Calculated properties

ωB97X-D3(BJ) run on the gas-phase abstraction WO2Cl2 + CH3 → WO2Cl + CH3Cl finished: entropy of activation at 298 K and 1 bar (doublet pathway, from separated reactants) = -122.5 J/(mol K), change in zero-point energy on going from the free reactants to the doublet transition state = 11.5 kJ/mol